[r2SCAN+U] LiMnO4 [Cmcm]: calculated density = 2.93 g/cc, energy above the convex hull of competing phases = 270 meV per atom
[r2SCAN+D4] BiF5 [I4/mcm]: calculated density = 7.61 g/cc, energy above the convex hull of competing phases = 242 meV per atom, N(EF) = 0.16 per eV per atom; vs measured: BiF5 (tetragonal, I4/m): density 5.4 g/cm³
[DFT (r2SCAN)] KMn2Be2As3 [P4mm]: calculated density = 4.15 g/cc, energy above the convex hull of competing phases = 42 meV per atom, cohesive energy = 3.36 eV atom⁻¹
[DFT (r2SCAN)] BaO2 [P63/mmc]: calculated density = 4.75 g/cc, energy above the convex hull of competing phases = 65 meV per atom, cohesive energy = 4.59 eV atom⁻¹; vs measured: BaO2 (tetragonal, I4/mmm): density 5.43 g/cm³
[DFT (r2SCAN)] CsBH4S4 [P4/n]: calculated density = 2.37 g/cc, energy above the convex hull of competing phases = 5 meV per atom, cohesive energy = 3.35 eV atom⁻¹
[DFT (r2SCAN)] Gd6SiS7 [R3]: calculated density = 6.57 g/cc, energy above the convex hull of competing phases = 55 meV per atom, cohesive energy = 5.63 eV atom⁻¹
[DFT (r2SCAN)] Gd5Ru2O12 [C2/m]: calculated density = 7.59 g/cc, energy above the convex hull of competing phases = -29 meV per atom, cohesive energy = 6.44 eV atom⁻¹
[r2SCAN+U] NiNbCl6 [P312]: calculated density = 2.91 g/cc, energy above the convex hull of competing phases = 41 meV per atom
[r2SCAN+U] Ni3Co3O8 [R-3m]: calculated density = 5.86 g/cc, energy above the convex hull of competing phases = 19 meV per atom, N(EF) = 0.27 per eV per atom
[r2SCAN+rVV10] Bi2Hf5S13 [C2/m]: calculated density = 6.00 g/cc, energy above the convex hull of competing phases = 54 meV per atom, cohesive energy = 5.34 eV atom⁻¹
[r2SCAN+rVV10] MnAlSb2O6 [P1]: calculated density = 4.88 g/cc, energy above the convex hull of competing phases = 36 meV per atom, cohesive energy = 5.06 eV atom⁻¹
[r2SCAN+rVV10] Sb2S3 [P21]: calculated density = 4.10 g/cc, cohesive energy = 3.24 eV atom⁻¹; vs measured: Sb2S3 (Pnma): cohesive energy 3.12 eV per atom (heats of formation); Sb2S3 (black, Pnma): density 4.6 g/cm³ (298 K)
[DFT (PBE)] Re2Be3B [P63/mmc]: calculated density = 11.99 g/cc, energy above the convex hull of competing phases = 179 meV per atom, cohesive energy = 5.73 eV atom⁻¹, N(EF) = 0.36 per eV per atom
[DFT (PBE)] Ti9S10 [P-6m2]: calculated density = 4.10 g/cc, energy above the convex hull of competing phases = 45 meV per atom, cohesive energy = 5.56 eV atom⁻¹, N(EF) = 0.51 per eV per atom
[r2SCAN+rVV10] Hg2AlBr4 [P-1]: calculated density = 5.82 g/cc, energy above the convex hull of competing phases = 2 meV per atom, cohesive energy = 2.46 eV atom⁻¹
[DFT (r2SCAN)] Tl2SnSe5 [I4/mcm]: calculated density = 6.73 g/cc, energy above the convex hull of competing phases = 33 meV per atom, cohesive energy = 2.84 eV atom⁻¹
[DFT (r2SCAN)] antiperovskite Sm3AlC: calculated density = 6.45 g/cc, energy above the convex hull of competing phases = -16 meV per atom, N(EF) = 0.27 per eV per atom
[DFT (r2SCAN)] TlUO3Cl [P21/m]: calculated density = 6.99 g/cc, cohesive energy = 5.44 eV atom⁻¹
[rev-vdW-DF2] Pb2TeBr2 [R-3m]: calculated density = 6.63 g/cc, energy above the convex hull of competing phases = 31 meV per atom
[DFT (PBE)] CoGe [P6/mmm]: calculated density = 7.85 g/cc, cohesive energy = 4.59 eV atom⁻¹, N(EF) = 0.38 per eV per atom; vs measured: CoGe (Ni3Sn4 type, C2/m): density 8.24 g/cm³ (pycnometric)
[DFT (r2SCAN)] Tl4SnSe3S [P-1]: calculated density = 6.93 g/cc, energy above the convex hull of competing phases = 6 meV per atom, cohesive energy = 2.96 eV atom⁻¹
[DFT (r2SCAN)] P2SeS2 [Cm]: calculated density = 2.35 g/cc, energy above the convex hull of competing phases = 61 meV per atom, cohesive energy = 3.16 eV atom⁻¹
[DFT (PBE)] AgIrF8 [P4/nmm]: calculated density = 3.22 g/cc, energy above the convex hull of competing phases = 15 meV per atom, cohesive energy = 3.29 eV atom⁻¹, N(EF) = 0.52 per eV per atom
[DFT (PBE)] RbCd4As3 [R-3m]: calculated density = 5.59 g/cc, energy above the convex hull of competing phases = -14 meV per atom, cohesive energy = 1.83 eV atom⁻¹, N(EF) = 0.04 per eV per atom